Compound	System	Method	Remark	ΔH_298 with respect to the isolated reactants [kJ/mol]
intermediate in the gas-phase exchange of ligands between Al(CH3)2Cl and AlH3 to give AlH(CH3)Cl and AlH2(CH3)	singlet, both breaking and forming bonds present	ωB97M-V//ωB97X-D3(BJ)	not checked against measurements	-102.9
intermediate species in the vapor-phase oxidative addition RhH(CO)3 + H2 → RhH3(CO)3	singlet, both breaking and forming bonds present	PBE0-D3(BJ)//ωB97X-D3(BJ)	not checked against measurements	-4.3
post-reaction complex of the ligand exchange MoF6 + AlCl3 → MoClF5 + AlCl2F in the gas phase	singlet spin state	ωB97M-V//ωB97X-D3(BJ)	not checked against measurements	-65.6
the product complex of the gas-phase ligand exchange MoOF4 + SiH3N(CH3)2 → MoO(N(CH3)2)F3 + SiH3F	singlet	PBE0-D3(BJ)//ωB97X-D3(BJ)	not checked against measurements	-97.0
association complex formed by MoO2F2 and AlI3 in the gas phase before they exchange ligands to yield MoO2FI and AlFI2	singlet spin state	PW6B95-D3(BJ)//ωB97X-D3(BJ)	not checked against measurements	-99.8
reactant complex of the gas-phase reaction HfCpCl3 + HOSiH2OSiH2OH → Hf(OSiH2OSiH2OH)Cl3 + CpH	singlet; second reactant: a molecular model of a pair of neighbouring silanols; surface modeled: silica	ωB97M-V//ωB97X-D3(BJ)	not checked against measurements	-96.4
the reactant complex of the gas-phase reaction MoO2Br2 + Si(OH)3(Si(OH)3) → Mo(OSi(OH)3)2Br2	singlet; second reactant: a molecular model of an oxygen vacancy, which is an Si-Si bond; surface modeled: silica	r2SCAN-D4//ωB97X-D3(BJ)	not checked against measurements	-45.9
the reactant complex of the gas-phase oxidative addition RhCl(CO) + H2O → RhH(OH)Cl(CO)	triplet	r2SCAN-D4//ωB97X-D3(BJ)	not checked against measurements	-63.4
post-reaction complex of the ligand exchange RhF6 + AlH3 → RhHF5 + AlH2F in the gas phase	2S + 1 = 4	PW6B95-D3(BJ)//ωB97X-D3(BJ)	not checked against measurements	-636.6
product complex of the gas-phase protolysis Al(N(CH3)2)3 + HCOOH → Al(N(CH3)2)2(HCOO) + HN(CH3)2	singlet spin state	PBE0-D3(BJ)//ωB97X-D3(BJ)	not checked against measurements	-207.1
the reactant complex of the gas-phase reaction Si(CH3)2(N(CH3)2)2 + HOSiH2OSiH2OH → Si(CH3)2(N(CH3)2)(OSiH2OSiH2OH) + HN(CH3)2	singlet; path: proton relay through the neighboring OH; second reactant: a molecular model of a pair of neighbouring silanols; surface modeled: silica	ωB97M-V//ωB97X-D3(BJ)	not checked against measurements	-61.1
reactant complex of the gas-phase reaction HfCpCl3 + Si(OH)(NH2)3 → Hf(OSi(NH2)3)Cl3 + CpH	singlet; second reactant: a molecular model of a silanol on nitride; surface modeled: silicon nitride	PW6B95-D3(BJ)//ωB97X-D3(BJ)	not checked against measurements	-108.9
the reactant complex of the gas-phase reaction HfCl4 + Si(OH)(OSiH3)3 → Hf(OSi(OSiH3)3)Cl3 + HCl	singlet; second reactant: a molecular model of a lone silanol; surface modeled: silica	PW6B95-D3(BJ)//ωB97X-D3(BJ)	not checked against measurements	-93.1
reactant complex of the gas-phase ligand exchange WH2Cp2 + AlCl3 → WH2CpCl + AlCpCl2	singlet spin state	PBE0-D3(BJ)//ωB97X-D3(BJ)	not checked against measurements	-155.7
reactant complex of the gas-phase reaction Hf(CH3O)3Cp + Si(NH2)4 → Hf(CH3O)2(NH2)Cp + Si(NH2)3(OCH3)	singlet; second reactant: a molecular model of an amino group; surface modeled: silicon nitride	ωB97M-V//ωB97X-D3(BJ)	not checked against measurements	-59.3
the product complex of the gas-phase ligand exchange IrCl(CO)3 + AlH3 → IrH(CO)3 + AlH2Cl	singlet	ωB97M-V//ωB97X-D3(BJ)	not checked against measurements	-228.2
prereaction complex for MoO2Br2(g) + Si(NH2)(OSiH3)3(g) → MoO2(NH2)Br(g) + SiBr(OSiH3)3(g)	singlet; second reactant: a molecular model of an amino group on oxide; surface modeled: silicon oxynitride	PW6B95-D3(BJ)//ωB97X-D3(BJ)	not checked against measurements	-88.9
reactant complex of the gas-phase abstraction Ru(cymene)(tmm) + OH → Ru(cyclo[C(CH(CH2)(CH3))CHCHC(CH3)CHCH])(tmm) + H2O	doublet; cymene: p-cymene, tmm: trimethylenemethane	r2SCAN-D4//ωB97X-D3(BJ)	not checked against measurements	-139.6
product complex of the gas-phase protolysis Ir(C2H4)2Cp + HI → Ir(C2H4)2I + CpH	singlet spin state	r2SCAN-D4//ωB97X-D3(BJ)	not checked against measurements	-46.2
product complex in the TaBr4 + SiH3Br abstraction channel of the gas-phase TaBr5 + SiH3 reaction	spin doublet	r2SCAN-D4//ωB97X-D3(BJ)	not checked against measurements; strong spin-orbit coupling is left out	-100.7
product complex of the gas-phase protolysis NiCp2 + CH3OH → Ni(CH3O)Cp + CpH	on the triplet surface	PBE0-D3(BJ)//ωB97X-D3(BJ)	not checked against measurements	59.0
intermediate species in the vapor-phase oxidative addition Co(CO)3 + H2 → CoH2(CO)3	doublet, with both the old and the new bonds	r2SCAN-D4//ωB97X-D3(BJ)	not checked against measurements	-46.6
post-reaction complex of the ligand exchange MoOCl4 + Al(C2H5)3 → MoO(C2H5)Cl3 + Al(C2H5)2Cl in the gas phase	singlet spin state	r2SCAN-D4//ωB97X-D3(BJ)	not checked against measurements	-171.6
reactant complex for gas-phase oxidative addition of SiH2Cl2 to Mo(CO)5 to give MoH(SiHCl2)(CO)5	singlet spin state	PBE0-D3(BJ)//ωB97X-D3(BJ)	not checked against measurements	-61.4